Computed values

1. MgZr3C2 (space group No. 194), Mg_Zr^0 center (6-fold site), 36-atom simulation cell, with respect to the elemental phases: r²SCAN E_f 3.41 eV
2. Ca2CoWO6 (space group P21/c), neutral O vacancy (site 1 of 3), 40-atom cell, from the pure elements: GGA-PBEsol E_f 4.42 eV
3. Cs2MnF2Cl4 (space group No. 139), V_F^0 center, 36-atom simulation cell, with respect to the elemental phases: r2SCAN+rVV10 (remark: doubtful: it includes the strain energy of another functional's geometry) E_f 2.98 eV
4. HfTa2Nb5N8 (space group No. 1), V_N^0 center (site 1 of 8), 32-atom simulation cell, with respect to the elemental phases: PET-OMat-S (machine-learned potential) E_f 2.29 eV
5. Ir2AuTe4 (space group No. 227), V_Te^0 center, 56-atom simulation cell, with respect to the elemental phases: GGA-PBEsol E_f 2.95 eV
6. GaAl2As3 (space group No. 6), V_As^0 center (site 1 of 6), 24-atom simulation cell, with respect to the elemental phases: PET-OMat-S (machine-learned potential) E_f 3.25 eV
7. CsLiCd3O4 (space group No. 8), V_Cd^0 center (site 3 of 3), 27-atom simulation cell, with respect to the elemental phases: GGA-PBEsol E_f 4.01 eV
8. Ga6NP5 (space group No. 21), Cu_i^0 center, 24-atom simulation cell, with respect to the elemental phases: GGA-PBEsol E_f 1.67 eV
9. Y2ScN3 (space group No. 36), H_i^0 center, 36-atom simulation cell, with respect to the elemental phases: DFT-LDA (remark: doubtful: it includes the strain energy of another functional's geometry) E_f 0.49 eV
10. KAgHfF6 (space group No. 149), Ag_i^0 center, 27-atom simulation cell, with respect to the elemental phases: HSE (remark: doubtful: it includes the strain energy of another functional's geometry) E_f 2.29 eV
11. V4W3 (space group No. 139), Vac_V^0 center (site 2 of 2), supercell size: 35 atoms, chemical potential limit: V-rich: r²SCAN E_f 3.56 eV
12. AlSnS2 (space group No. 166), C_i^0 center, 28-atom simulation cell, with respect to the elemental phases: GGA-PBEsol E_f 2.66 eV